Simulation summary

[r²SCAN ΔSCF on r²SCAN+rVV10 geometries] pristine Ta(110), surface Ta atom (bonded to 10 Ta, and to 2 C and 2 O of the adsorbate; level with the adsorbate-free surface's top heavy atom) beside the adsorbed product of the step Ru(dmbd)(CO)3 → Ru(dmbd)(CO)2* + CO* (dmbd = 2,3-dimethylbutadiene), areal coverage of 0.81 per square nanometer (remark: its lab check passed, but had no case like this; the product may have lower forms): Ta 4f7/2 initial-state shift vs. the substrate line = 0.87 eV, relaxation contribution to the Ta 4f7/2 chemical shift with respect to the substrate peak = 0.03 eV